Crystal	Space group	Case	Method	Remark	Result	lab value
wurtzite GaN co-doped with Sr (8.33% of cation sites) and Si (8.33% of cation sites)	-	stress-free, one quasi-random Ga40Sr4Si4N48 cell	hybrid DFT (HSE06)	this method missed its lab check	calculated band gap Eg (counting any defect levels) 2.6 eV	-
SiH(NMe2)3 adsorbed on α-cristobalite SiO2(101) with 2.4 OSiMe3 and 2.4 OH per nm²	-	coverage 0.61 per nm², intact	rev-vdW-DF2//r²SCAN+rVV10	not checked against measurements; distant slab atoms move, so it may depend on the cell's size; one of several forms of this termination	adsorption energy, defined as E(adsorbate/surface) − E(surface) − E(free adsorbate) -0.61 eV	-
polar Pca2₁ phase of Hf₀.₇₅Zr₀.₂₅O₂ with 6.25 cat.% Sr and compensating vacancies on 3.12% of O sites	-	stress-free, one quasi-random Hf23Zr7Sr2O62 cell	DFT (LDA)	not checked against measurements	VRH bulk modulus 211 GPa; GH 101 GPa	-
oxygen interstitial (O_i) in a-In-Ga-Zn-O with In:Ga:Zn = 4:1:1	-	at a site where it rests at charge 0 as a peroxide ion, with O bonded to In at 2.21 Å, In at 2.24 Å, and O bonded to In at 2.16 Å, In at 2.19 Å, In at 2.36 Å, Fermi level at the conduction band minimum, against ½O2	DFT (r2SCAN)	a learned potential made the glass; not checked against measurements, and a related check on crystals missed; a single hole may be bound too weakly; one site in one model; includes a lasting rearrangement of the glass	defect formation energy, q = -1 0.28 eV	-
B2 ZrRu	-	r2SCAN structure	DFT-PBEsol	-	specific Sharvin conductance, (001) plane 0.449 ×10¹⁵ S/m²; specific Sharvin conductance, (110) plane 0.444 ×10¹⁵ S/m²; specific Sharvin conductance, (111) plane 0.442 ×10¹⁵ S/m²	-
bond cleavage in gaseous InClI₂⁻ yielding InI₂⁻ and a neutral Cl atom	-	-	ωB97M-V//ωB97X-D3(BJ)	not checked against measurements	dissociation energy at 0 K 2.79 eV	-
calcium iridium silicide Ca₃Ir₄Si₄	I4̄3m	r2SCAN structure	HSE06 + Boltzmann transport with a constant mean free path	not checked against measurements	orbital contribution to the transverse MR ratio (3-axis avg., B·λ = 100 T·nm) 2.2 %; orbital contribution to the transverse MR ratio (3-axis avg., B·λ = 1000 T·nm) 63 %; orbital LMR at B × MFP = 100 T nm (mean of three axes) 1.5 %; orbital LMR at B × MFP = 1000 T nm (mean of three axes) 28 %	-
polar Pca2₁ phase of ZrO₂ with 3.12 cat.% Ba and compensating vacancies on 1.56% of O sites	-	(001) film at +3% biaxial strain, one quasi-random Zr31BaO63 cell, uniform polarization reversal with oxygen crossing the cation planes, through Pbcm	HSE06 on r²SCAN+rVV10 geometries	-	calculated band gap Eg (at the transition state) 4.3 eV	-
the gas-phase dissociative electron attachment e⁻ + InMe2(O2CH) → InMe(O2CH)⁻ + CH3	-	-	CCSD(T)//ωB97X-D3(BJ)	not checked against measurements	0 K thermochemical threshold energy 0.87 eV	-
nickel silicide NiSi₂	Fm3̄m	isolated [110] nanowire with a diameter of 1.66 nm, made, 63 atoms per repeat, as Ni21Si42	RPBE on rescaled r²SCAN geometries	not checked against measurements	excess energy with respect to bulk at 0 K 0.234 eV/atom; excess energy per unit nominal surface area at 0 K 1.15 J/m2	-
the reaction Ir(EtCp)(cod)(g) + 30 H2O(g) → Ir(s) + 15 CO2(g) + 81/2 H2(g)	-	cod: 1,5-cyclooctadiene	rev-vdW-DF2	this method missed its lab check, putting depositions too far uphill	ZPE-uncorrected reaction energy (electronic energies only) 14.35 eV; reaction Gibbs energy at 200 °C with all gaseous species at partial pressures of 1 bar -5.64 eV; reaction Gibbs energy at 300 °C with all gaseous species at partial pressures of 1 bar -8.30 eV; reaction Gibbs energy at 400 °C with all gaseous species at partial pressures of 1 bar -11.08 eV	-
gaseous AlH2(SH)	-	name: dihydrido(sulfanyl)aluminium	binary-encounter-Bethe (BEB) theory on Hartree-Fock orbitals with an ωB97M-V threshold	not checked against measurements	total electron-impact ionization cross section at 100 eV 7.22 Å²; total electron-impact ionization cross section at 200 eV 5.29 Å²; total electron-impact ionization cross section at 500 eV 2.91 Å²; total electron-impact ionization cross section at 1000 eV 1.72 Å²	-
gas-phase reaction AlH2(hfac) → Al(hfac) + H2	-	hfac: hexafluoroacetylacetonate	rev-vdW-DF2//ωB97M-V	the same calculation in ωB97M-V missed its lab check on main-group barriers	single-step activation enthalpy at 298 K 282.0 kJ mol⁻¹	-
a-InZnO (In:Zn = 1:3)	-	In atom (bonded to 6 O; 3.72 Å from the defect) at an O vacancy holding one H (charge +1; as H on metal; the missing O was bonded to 4 Zn; nearest metals Zn at 1.7 Å, Zn at 2.0 Å, Zn at 2.4 Å, Zn at 2.6 Å and Zn at 3.4 Å)	DFT (r2SCAN)	such values missed their lab check, which had only other elements; a learned potential made the glass; includes a lasting rearrangement of the glass	nuclear quadrupole interaction constant C_Q(¹¹⁵In) -129 MHz; quadrupole asymmetry parameter η 0.73	-
dissociation of AlOI into AlI and O in the gas phase	-	-	r²SCAN-D4//ωB97X-D3(BJ)	not checked against measurements	energy required to break the bond at T = 0 K 4.66 eV	-
amorphous InGaZnO₄ generated with a cooling rate of 3 K/ps	-	O atom (neighbours Zn at 2.08 Å (which has 4 O), Ga at 2.13 Å (4 O), In at 2.16 Å (6 O), In at 2.17 Å (5 O); 2.52 Å from the defect) at interstitial H (charge -1; as H on metal; nearest metals Ga at 1.6 Å, Zn at 1.8 Å, Zn at 2.5 Å, Ga at 2.6 Å and Zn at 2.7 Å)	HSE06 ΔSCF on r²SCAN geometries	not checked against measurements; a learned potential made the glass; usually not the lowest form at this charge; without the cell's charged background, about 0.2 eV higher per unit of positive charge	oxygen 1s core-level binding energy minus its mean value in the film without defects -0.61 eV	-
adatom of hydrogen on the CoSi(100) surface terminated by a mixed cobalt–silicon layer	-	1.3 H atoms/nm², most stable site	RPBE on rescaled rev-vdW-DF2 geometries	the same calculation in rev-vdW-DF2 missed its lab check on pure metals; the clean slab may be magnetic	adsorption energy of H relative to ½ H₂(g) (negative = exothermic) -0.10 eV	-
Y-Tl compound Y₃Tl₅	Cmcm	r2SCAN structure, axes b < a < c	DFT (r2SCAN)	-	specific Sharvin conductance, (001) plane 0.325 ×10¹⁵ S/m²; specific Sharvin conductance, (100) plane 0.333 ×10¹⁵ S/m²; specific Sharvin conductance, (010) plane 0.299 ×10¹⁵ S/m²; specific Sharvin conductance, (110) plane 0.316 ×10¹⁵ S/m²; specific Sharvin conductance, (101) plane 0.315 ×10¹⁵ S/m²; specific Sharvin conductance, (011) plane 0.317 ×10¹⁵ S/m²	-
amorphous HfO₂ with 6.7 OH groups/nm²	-	C atom (bonded to 3 H and Si; one of 3 alike) of intact adsorbed SiMe3Cl, coverage 0.84 per nm²	r²SCAN on r²SCAN+rVV10 geometries	one small patch, and a learned potential made the glass	ground-state Bader charge of C -0.74 e; Bader charge on C in the core-hole state, including the charge of the hole -1.42 e; increase in the adsorbate's Bader electron population with the core hole (an overestimate of the charge transfer) 0.06; range of initial-state C 1s core-level shifts among like atoms (max − min) 0.27 eV	-
OH-covered 4H-SiC(0001) (one OH on each outermost Si)	-	etch step (*C)3Si(OH) + HF(g) + H2O(g) → (*C)2SiF(OH) + *CH + H2O(g) (HF breaking the Si-C back bond, with H2O as the proton's relay), 0.98 nm² cell	r²SCAN+rVV10	on the hexagonally stacked one of this polytype's two terraces	new Si-F bond length in the product 1.60 angstrom; new C-H bond length in the product 1.08 angstrom	-
CH₃CH₂CH₂* -> CH₃CH₂CH* + H* on IrSi(011) with Si termination, in the b < a < c setting	-	-	rev-vdW-DF2	this method missed its lab check	intrinsic activation energy of the surface step, from the adsorbed reactant 1.02 eV	-
aluminum nitride AlN	-	Mn_{Al}, in its lowest form at each charge	hybrid DFT (HSE06)	not checked against measurements	charge-state transition level (0/1−) referenced to the VBM 2.32 eV; d(ET − EV)/dp, 0/-1 level 22 meV/GPa; rate of change with pressure of EC − ET for the (0/-1) level 22 meV/GPa	AlN (P63mc): defect level above the valence band 2.6 eV (for Mn, deep acceptor, photoionization absorption bands)
amorphous In-Ga-Zn oxide (In:Ga:Zn = 1:2:1)	-	O atom (bonded to 2 In and 1 Ga at 1.89 to 2.18 Å), defect-free, quenched sample 2	LAK on r²SCAN geometries	such values missed their lab check; a learned potential made the glass	C_Q(¹⁷O) 5.78 MHz	-
Nb	Im3̄m	La_{Nb}	LAK + defect scattering theory	-	Δρ0/c in the dilute limit 5.18 μΩ cm per at.%	-
C	Fd-3m	Se on C's site, charge +2, no free-carrier scattering, 1e20 defects/cm³	r²SCAN + T-matrix and Boltzmann transport	this method missed its lab check on dopants that give free carriers	average rate of phonon scattering by defects at 4 THz from bond-stiffness changes alone 0.055 ns⁻¹; average rate of phonon scattering by defects at 6 THz from bond-stiffness changes alone 0.30 ns⁻¹; average rate of phonon scattering by defects at 8 THz from bond-stiffness changes alone 1.1 ns⁻¹; average rate of phonon scattering by defects at 12 THz from bond-stiffness changes alone 7.2 ns⁻¹; average rate of phonon scattering by defects at 16 THz from bond-stiffness changes alone 48 ns⁻¹; average rate of phonon scattering by defects at 24 THz from bond-stiffness changes alone 60 ns⁻¹	-
gas-phase ion-pair formation e⁻ + HBr → Br⁻ + H⁺ + e⁻	-	-	ωB97M-V//ωB97X-D3(BJ)	not checked against measurements	0 K thermochemical threshold energy 13.84 eV	-
bare TiN(100)	-	reaction MoOF4 → MoOF3* + F* at a full inhibitor layer of acetic acid (bound by AcOH → C2H3O2* + ½ H2; 5.6 per nm²), 1.78 nm² cell, gas at 10 Pa	transition-state theory on optB88-vdW//r²SCAN+rVV10	not checked against measurements; each molecule is taken to wait as the bound ion; from a constrained structure, not a true saddle; its electronic state is in doubt; the adsorbed precursor is ionized, so this holds only at about one per cell; the inhibitors move aside, over an unknown barrier; with estimated vibrations	log10 of the surface reaction rate constant relative to the adsorbed state, k in s⁻¹, T = 400 °C 2.9	-
MoF₂* → MoF* + F* on the Si-terminated (101̄1) surface of hexagonal MoSi₂	-	-	optB88-vdW//rev-vdW-DF2	this method puts whole depositions too far uphill	reaction energy for separately adsorbed reactants and products -0.52 eV	-
scandium tin boride Sc₃SnB	Pm3̄m	r2SCAN structure	LAK + Boltzmann transport with a constant mean free path	the same calculation in r2SCAN missed its lab check; the mean Hall coefficient's sign depends on the scattering that is assumed	ordinary low-field Hall coefficient RH at 295 K (negative for electrons) 3.48 ×10⁻¹⁰ m³/C	-
isolated neutral Cr–Xe atom pair	-	lowest electronic state found, relative to the separate atoms	scalar-relativistic CCSD(T)	not checked against measurements	pair potential V(r) at r = 2 Å 4.200 eV; pair potential V(r) at r = 2.2 Å 1.939 eV; pair potential V(r) at r = 2.4 Å 0.891 eV; pair potential V(r) at r = 2.6 Å 0.418 eV; pair potential V(r) at r = 2.8 Å 0.202 eV; pair potential V(r) at r = 3 Å 0.097 eV	-
gas-phase reaction AlMe2(hmds) → AlMe2 + hmds	-	hmds: bis(trimethylsilyl)amido	PBE0-D3(BJ)	not checked against measurements	BDE_298 454.2 kJ mol⁻¹; reaction entropy at 298 K and 1 bar 207 J/(mol K)	-
gas-phase reaction ScCl2(NCO) → ScCl2 + NCO	-	-	ωB97M-V//PBE0-D3(BJ)	not checked against measurements	BDE_298 491.2 kJ mol⁻¹; free energy change ΔG for the reaction at 298 K, 1 bar 445 kJ mol⁻¹; free energy change ΔG for the reaction at 500 K, 1 bar 411 kJ mol⁻¹; free energy change ΔG for the reaction at 700 K, 1 bar 378 kJ mol⁻¹	-